When cubic SrTiO3 (Pm-3m) with Ce on 6.25% of the Sr sites (1.0×10²¹ cm⁻³) (periodic array of neutral dopants, at the undoped r2SCAN lattice, no spin-orbit coupling) is calculated with TASK on r2SCAN geometries (remark: not checked against measurements; forms that distort the whole host were lower), the mean energy of the second-lowest majority-spin Ce f level in the conduction band (above the valence band edge) is 3.79 eV, the bottom of the second-lowest majority-spin Ce f level in the conduction band (above the valence band edge) is 3.67 eV, the top of the second-lowest majority-spin Ce f level in the conduction band (above the valence band edge) is 4.04 eV, the filling of the second-lowest majority-spin Ce f level in the conduction band is 0.0 % and the share on Ce of the second-lowest majority-spin Ce f level in the conduction band is 71 %.